With r²SCAN, we obtain for Na₂Mg₃(SO₄)₃(OH)₂·4H₂O in Cmc2₁ a NN H–O separation of 0.96 Å, a NN S–O separation of 1.46 Å, a NN Mg–O separation of 2.04 Å and a NN Na–O separation of 2.30 Å.